Simulation summary

When a slab model of the (110) surface of InCu2Hf (about 9 Å thick, with Au for the outermost Cu) is calculated with rev-vdW-DF2, the E_vac − E_F is 5.00 eV. When a (11-20)-oriented surface of Zn3MgSSe3 (P3m1) (7.9 Å film) is calculated with HSEsol, the computed min. direct gap is 3.330 eV. We ran PBEsol+D3(BJ) on a neutral S vacancy in Zn4STe3 (P1) (32-atom cell, from the pure elements) (remark: doubtful: it includes the strain energy of another functional's geometry) and found that its E_form is 4.09 eV. When a neutral N vacancy defect (site 3 of 3) in V2Ta3N5 (P-6m2) (40-atom cell) is calculated with DFT (r2SCAN), the density of states within about 0.4 eV of the Fermi energy is 0.177 states/eV per atom.